Calculated properties

Al3PAs2 (C2221, No. 20) / PBE / harmonic mean of the directional hole effective masses 0.267 m₀ / energy relative to the ordered I-4m2 structure -2.116 meV/atom
CuPt-ordered Ga0.5Al0.5As, uniaxial [0001] strain of +0.75% / r2SCAN / harmonic mean of the directional hole effective masses 0.183 m₀ / strain energy 0.530 meV/atom / axial stress under uniaxial loading (tensile positive) 1.053 GPa
CaCdF4 (P4/mmm), +1.6% biaxial strain in the (100) plane, other dimensions held / PBE / harmonic mean of the directional hole effective masses 2.070 m₀ / strain energy 3.303 meV/atom / mean in-plane stress σ_∥ (positive = tensile) 2.824 GPa
ordered Sn0.5Ge0.5N (Ima2, No. 46), +0.5% biaxial strain parallel to (001) / PW91 / harmonic mean of the directional hole effective masses 0.616 m₀ / strain energy 0.493 meV/atom / mean in-plane stress σ_∥ (positive = tensile) 1.052 GPa
ordered Mg0.75Zn0.25O (Pm-3m, No. 221) / WC (remark: doubtful) / harmonic mean of the directional hole effective masses 0.953 m₀
strontianite (SrCO3) (Pnma) / LDA (remark: doubtful) / harmonic mean of the directional hole effective masses 1.880 m₀
SnSiC2 (P63mc), +1.5% shear strain between [1-100] and [0001] / PBE / harmonic mean of the directional hole effective masses 0.474 m₀ / strain energy 0.889 meV/atom / shearing stress (τ) 1.383 GPa
ottemannite Sn2S3 (Pnma), +0.75% shear strain between [010] and [001] / PBE / harmonic mean of the directional hole effective masses 0.705 m₀
YScAlN3 (Imm2, No. 44) / PBE / harmonic mean of the directional hole effective masses 0.419 m₀
YAlTaNbO8 (P2), on the lattice of YScTaNbO8 / PBEsol / harmonic mean of the directional hole effective masses 1.920 m₀
Ga5AlP5As (Cm, No. 8), +1% biaxial strain parallel to (001) / r2SCAN / harmonic mean of the directional hole effective masses 0.256 m₀
Cs2NaBiI6 (Fm-3m, No. 225), biaxially strained by +1.5% in the (111) plane, cell otherwise fixed / r2SCAN (remark: doubtful) / harmonic mean of the directional hole effective masses 1.062 m₀